Within transition-state theory on r2SCAN+rVV10, a single In adatom at a square-microfacet (A-type) step on the Ir(111) surface (remark: this method missed its lab check on barriers; only a scale, as the barrier is under 3 kT) is found to have a hop frequency per pathway on the terrace at 25 °C of 6.4e+10 s⁻¹, a hop frequency per pathway on the terrace at 100 °C of 1.1e+11 s⁻¹, a hop frequency per pathway on the terrace at 250 °C of 2.1e+11 s⁻¹ and a hop frequency per pathway on the terrace at 400 °C of 3e+11 s⁻¹.

Within r²SCAN, F_{O}-Sc_{Hf} in ordered Hf0.5Zr0.5O2 (Pc, No. 7) (-2 charge state, polar o-phase, Hf and Zr ordered on alternate (001) planes, O site with O–Zr = 2.04–2.16 Å (×2) and O–Hf = 2.13 Å (×1)) is found to have an atoms-in-molecules (AIM) charge of one oxygen atom 2.1 Å from the defect's center of -1.34 e, an atoms-in-molecules (AIM) charge of one oxygen atom 2.2 Å from the defect's center of -1.34 e, a mean Bader charge per atom for 2 O atoms lying 2.3 Å from the defect center of -1.33 e, an atoms-in-molecules (AIM) charge of one zirconium atom 2.8 Å from the defect's center of 2.65 e, an atoms-in-molecules (AIM) charge of one oxygen atom 2.8 Å from the defect's center of -1.33 e and an atoms-in-molecules (AIM) charge of one oxygen atom 3.0 Å from the defect's center of -1.35 e.

(001)-oriented polar orthorhombic Hf0.5Zr0.5O2 (space group Pca2_1) between short-circuited (110)-oriented tungsten electrodes (8 cation planes, ordered cation sublattice, film's in-plane lattice imposed on bcc W, abrupt monodomain model, P taken from the cubic fluorite reference, top-interface H excess of 1/2 per topmost cation) was studied in PBEsol on r2SCAN+rVV10 geometries (remark: not checked against measurements; such voltages were far off in lab checks, mostly with the wrong sign), where its built-in potential at zero displacement field (top minus bottom electron barrier) equals 0.02 V.

Sn_{Zn}-H_{i} in B4 zinc oxide (spin-polarized, total moment 0 μB at charge state +3 and 1 μB at charge state +2, not the lowest-energy structure but a metastable one at charge state +3) was studied in DD-r2SCAN (remark: one charge is never the lowest (negative U); the pair isn't bound at some charges; one vibration describes it poorly; such barriers missed their lab check, and real ones can be far lower), where its classical h⁺ capture barrier (CCD curve crossing, q_initial = +2) equals 0.01 eV.

Within r²SCAN, an O vacancy holding one H (charge 0; with one electron trapped on metals) in amorphous In-Zn oxide (In:Zn = 1:1) (remark: not checked against measurements; a learned potential made the glass; such forms are almost never the stable ones; some sites may ionize in a larger cell; some sites have a separate and much higher structure than the next lower charge's) is found to have a standard deviation σ of the entire electron paramagnetic resonance spectrum due to indium, gallium and hydrogen hyperfine splittings, mean of 6 sites of 287.8 mT, a lowest root-mean-square width of the overall ESR hyperfine envelope from In, Ga and H nuclei among 6 sites of 4.8 mT, a SD of the complete ESR hyperfine pattern from In, Ga and H (maximum of 6 sites) of 726.1 mT and a spread in overall ESR rms width from combined In, Ga and H hfs (1σ over 6 sites) of 238.8 mT.

Within HSE06 on r2SCAN+rVV10 geometries, 2H-MoS2 (P63/mmc) with Si on 2.08% of the S sites (7.7×10²⁰ cm⁻³) (bulk layered crystal, periodic array of neutral dopants, at the undoped r2SCAN+rVV10 lattice, no spin-orbit coupling) (remark: not checked against measurements) is found to have an E_K − Ec in the undoped host of 0.001 eV and a change upon doping in the energy offset of the K conduction valley from the CBM of 0.031 eV.

Within r2SCAN on HSE06 geometries, B_{Si}-C_{Si} in 4H-silicon carbide (P63mc, No. 186) (4H polytype, charge 0, spin 1/2, on the quasi-cubic site of Si and the quasi-cubic site of Si, about C1 symmetry, nucleus: C with 1 C at 1.57 Å and 2 Si at 1.90 to 1.92 Å, with the most spin) is found to have a Voronoi spin population of the atom of 0.667 electrons.

Within PBEsol on HSE06 geometries, the Mn_{Ga} defect in monoclinic InGaZnO4 (IGZO) (P2/m, No. 10) (Ga and Zn ordered in rows, charge -1, spin 5/2, about Cs symmetry, nucleus: In with 6 O at 2.15 to 2.22 Å, 3.63 Å from the atom with the most spin, mean of 2 alike) (remark: the isotropic part lacks core polarization) is found to have an isotropic hyperfine coupling constant a_iso for ¹¹⁵In of 20.6 MHz and a ¹¹⁵In anisotropic HF coupling A_aniso (A∥ = A_iso + 2A_aniso) of 0.51 MHz.